A neutral Ba-site vacancy in Ba2 La1 O6 Ta1 in R-3 (30-atom simulation cell) was studied in r2SCAN, where its net spin moment of the cell equals 2 μB and its largest spin moment on one atom equals 0.277 μB.